Calculated properties

[PBE] Pb4S3Se (R-3m), (11-20) surface, 4.2 Å film (remark: doubtful: it includes the strain energy of another functional's geometry): surface energy = 0.19 J/m²
[PET-MAD-S 1.6 (machine-learned potential)] Al4 Cu1 Pt1(110) (Cmme, #67), slab thickness = 4.4 Å: surface energy = 1.27 J/m²
[PET-OMat-S (machine-learned potential)] orthorhombic MgSiN₂(010), slab thickness = 16.2 Å: surface energy = 1.95 J/m²
[r2SCAN] Ir1 Ni1 Si2(010) (Pmc2₁, #26), slab thickness = 11.9 Å: surface energy = 2.85 J/m²
[PET-MAD-S 1.6 (machine-learned potential)] Sn3CGe2 (P3m1), (11-20) surface, 6.2 Å film: surface energy = 0.53 J/m²
[MACE-MPA-0+D3(BJ) (machine-learned potential)] ordered Sn₀.₅Si₀.₅O₂(110) (C222₁, #20), slab thickness = 15.4 Å: surface energy = 0.57 J/m²
[MS2] CuPt-ordered GaAlAs2 (R3m), (11-20) surface, 16.1 Å film (remark: doubtful: it includes the strain energy of another functional's geometry): surface energy = 0.81 J/m²
[PET-OMAD-S (machine-learned potential)] MgTe (Fm-3m), (110) surface, 12.5 Å film: surface energy = 0.54 J/m²
[PET-OMat-S (machine-learned potential)] C1 Ge2 Si5(100) (I4̄, #82), slab thickness = 13.2 Å: surface energy = 1.38 J/m²
[LDA] β-Y₂Si₂O₇(110) (C2/m, #12), slab thickness = 10.8 Å (remark: doubtful: it includes the strain energy of another functional's geometry): surface energy = 1.28 J/m²
[r2SCAN] NaMnP (P4/nmm), (100) surface, 11.1 Å film (remark: doubtful: it includes the strain energy of another functional's geometry): surface energy = 0.83 J/m²
[RPBE] ordered W₀.₅Mo₀.₅(010) (Cmmm, #65), slab thickness = 8.9 Å (remark: doubtful: it includes the strain energy of another functional's geometry): surface energy = 2.84 J/m²